Calculated properties

According to PBEsol (partly with r2SCAN force constants) + T-matrix and Boltzmann transport, Ir(Si) in 4H-SiC (4H, hexagonal silicon site, +1 charge state, defect density 1e20 cm⁻³, electron-phonon scattering neglected) (remark: the same calculation in r2SCAN missed its lab check on dopants that give free carriers; the defect's scattering is probably a little low; from a small supercell, whose images affect the defect strongly; the force constants are rough) has a mean phonon-defect scattering rate at 2 THz (force-constant perturbation only) of 0.062 ns⁻¹, a mean phonon-defect scattering rate at 3 THz (force-constant perturbation only) of 0.34 ns⁻¹, a mean phonon-defect scattering rate at 4 THz (force-constant perturbation only) of 1.3 ns⁻¹, a mean phonon-defect scattering rate at 6 THz (force-constant perturbation only) of 18 ns⁻¹, a mean phonon-defect scattering rate at 8 THz (force-constant perturbation only) of 110 ns⁻¹ and a mean phonon-defect scattering rate at 12 THz (force-constant perturbation only) of 57 ns⁻¹.

According to r2SCAN + T-matrix and Boltzmann transport, N(As) in GaAs (N_defect = 1E+20 cm-3, zero defect charge) (remark: this method missed its lab check) has a mean phonon-defect scattering rate at 0.5 THz (force-constant perturbation only) of 0.0015 ns⁻¹, a mean phonon-defect scattering rate at 1 THz (force-constant perturbation only) of 0.071 ns⁻¹, a mean phonon-defect scattering rate at 1.5 THz (force-constant perturbation only) of 1.1 ns⁻¹, a mean phonon-defect scattering rate at 2 THz (force-constant perturbation only) of 9.4 ns⁻¹, a mean phonon-defect scattering rate at 3 THz (force-constant perturbation only) of 67 ns⁻¹ and a mean phonon-defect scattering rate at 4 THz (force-constant perturbation only) of 5.5 ns⁻¹.

At the PBEsol (partly with r2SCAN force constants) + T-matrix and Boltzmann transport level, Fe(B) in c-BN (charge state +1, free-carrier scattering neglected, defect concentration 1 × 10²⁰ cm⁻³) (remark: the same calculation in r2SCAN missed its lab check on dopants that give free carriers; the defect's scattering is probably a little low; from a small supercell, whose images affect the defect strongly) shows a mean phonon-defect scattering rate at 3 THz (force-constant perturbation only) of 0.084 ns⁻¹, a mean phonon-defect scattering rate at 4 THz (force-constant perturbation only) of 0.28 ns⁻¹, a mean phonon-defect scattering rate at 6 THz (force-constant perturbation only) of 1.7 ns⁻¹, a mean phonon-defect scattering rate at 8 THz (force-constant perturbation only) of 7.2 ns⁻¹, a mean phonon-defect scattering rate at 12 THz (force-constant perturbation only) of 110 ns⁻¹ and a mean phonon-defect scattering rate at 16 THz (force-constant perturbation only) of 100 ns⁻¹.

According to PBEsol (partly with r2SCAN force constants) + T-matrix and Boltzmann transport, O(i) in AlN (charge state -2, free-carrier scattering neglected, defect concentration 1 × 10²⁰ cm⁻³) (remark: the same calculation in r2SCAN missed its lab check on dopants that give free carriers; the defect's scattering is probably a little low) has a mean phonon-defect scattering rate at 2 THz (force-constant perturbation only) of 3.9 ns⁻¹, a mean phonon-defect scattering rate at 3 THz (force-constant perturbation only) of 31 ns⁻¹, a mean phonon-defect scattering rate at 4 THz (force-constant perturbation only) of 180 ns⁻¹, a mean phonon-defect scattering rate at 6 THz (force-constant perturbation only) of 140 ns⁻¹, a mean phonon-defect scattering rate at 8 THz (force-constant perturbation only) of 150 ns⁻¹ and a mean phonon-defect scattering rate at 12 THz (force-constant perturbation only) of 120 ns⁻¹.

According to PBEsol (partly with r2SCAN force constants) + T-matrix and Boltzmann transport, Mg(i) in zinc-blende GeSi (ordered cell, defect charge +2, defect density 1e20 cm⁻³, scattering by free carriers not included) (remark: the same calculation in r2SCAN missed its lab check on dopants that give free carriers; the real, disordered material conducts heat much less well) has a mean phonon-defect scattering rate at 0.5 THz (force-constant perturbation only) of 0.0021 ns⁻¹, a mean phonon-defect scattering rate at 1 THz (force-constant perturbation only) of 0.042 ns⁻¹, a mean phonon-defect scattering rate at 1.5 THz (force-constant perturbation only) of 0.32 ns⁻¹, a mean phonon-defect scattering rate at 2 THz (force-constant perturbation only) of 2.7 ns⁻¹, a mean phonon-defect scattering rate at 3 THz (force-constant perturbation only) of 50 ns⁻¹ and a mean phonon-defect scattering rate at 4 THz (force-constant perturbation only) of 70 ns⁻¹.

At the PBEsol (partly with r2SCAN force constants) + T-matrix and Boltzmann transport level, As(i) in cubic diamond (C) (q = +2, 1 unpaired spin, defect density 1e20 cm⁻³, without phonon-carrier scattering) (remark: the same calculation in r2SCAN missed its lab check on dopants that give free carriers; leaves out scattering by the defect's spin or reorientation; from a small supercell, whose images affect the defect strongly) shows a mean phonon-defect scattering rate at 4 THz (force-constant perturbation only) of 1.2 ns⁻¹, a mean phonon-defect scattering rate at 6 THz (force-constant perturbation only) of 7.9 ns⁻¹, a mean phonon-defect scattering rate at 8 THz (force-constant perturbation only) of 43 ns⁻¹, a mean phonon-defect scattering rate at 12 THz (force-constant perturbation only) of 240 ns⁻¹, a mean phonon-defect scattering rate at 16 THz (force-constant perturbation only) of 190 ns⁻¹ and a mean phonon-defect scattering rate at 24 THz (force-constant perturbation only) of 140 ns⁻¹.

According to HSE06 (partly with r2SCAN force constants) + T-matrix and Boltzmann transport, La(Zn) in ZnInGaO4 (space group R3m, rhombohedral) (ordered cell, defect charge +1, defect density 1e20 cm⁻³, scattering by free carriers not included) (remark: the same calculation in r2SCAN missed its lab check on dopants that give free carriers; the defect's scattering is probably a little low; the real, disordered material conducts heat much less well) has a mean phonon-defect scattering rate at 0.5 THz (force-constant perturbation only) of 0.17 ns⁻¹, a mean phonon-defect scattering rate at 1 THz (force-constant perturbation only) of 2.8 ns⁻¹, a mean phonon-defect scattering rate at 1.5 THz (force-constant perturbation only) of 29 ns⁻¹, a mean phonon-defect scattering rate at 2 THz (force-constant perturbation only) of 110 ns⁻¹, a mean phonon-defect scattering rate at 3 THz (force-constant perturbation only) of 74 ns⁻¹ and a mean phonon-defect scattering rate at 4 THz (force-constant perturbation only) of 43 ns⁻¹.

According to r2SCAN + T-matrix and Boltzmann transport, Mg(In) in InP (charge state -1, free-carrier scattering neglected, defect concentration 1 × 10²⁰ cm⁻³) (remark: this method missed its lab check on dopants that give free carriers; the defect's scattering is probably a little low; the change in the bonds probably reaches beyond the atoms calculated) has a mean phonon-defect scattering rate at 0.5 THz (force-constant perturbation only) of 0.013 ns⁻¹, a mean phonon-defect scattering rate at 1 THz (force-constant perturbation only) of 0.30 ns⁻¹, a mean phonon-defect scattering rate at 1.5 THz (force-constant perturbation only) of 3.0 ns⁻¹, a mean phonon-defect scattering rate at 2 THz (force-constant perturbation only) of 11 ns⁻¹ and a mean phonon-defect scattering rate at 3 THz (force-constant perturbation only) of 15 ns⁻¹.